DFT results

DFT-PBE run on CaSiB2O6 [#1] finished: density = 3.00 g cm⁻³, energy relative to competing phases = 90 meV atom⁻¹, atomization energy per atom = 6.42 eV atom⁻¹
DFT-r2SCAN run on Mg5Mn2O7 [#139] finished: density = 4.16 g cm⁻³, energy relative to competing phases = 32 meV atom⁻¹, atomization energy per atom = 5.13 eV atom⁻¹
DFT-PBE run on MgTi2VO6 [#146] finished: density = 4.26 g cm⁻³, atomization energy per atom = 6.38 eV atom⁻¹
PBE force theorem, Monte Carlo run on ScFe6Co6 [C2/m], transition: Curie finished: Curie temperature TC from force-theorem exchange parameters = 1577 K
DFT-r2SCAN run on Li2Ti2O5 [#10] finished: mean atomic volume = 10 Å^3/atom
r2SCAN+U run on BaMn2CmO6 [#123] finished: density = 8.32 g cm⁻³, density of states at the Fermi level = 0.09 per eV per atom
DFT-r2SCAN run on MgH2 [#47] finished: computed minimum direct band gap = 2.12 eV
DFT-r2SCAN run on hcp Tc [P63/mmc] finished: total magnetic moment per atom = 0.0 μB/atom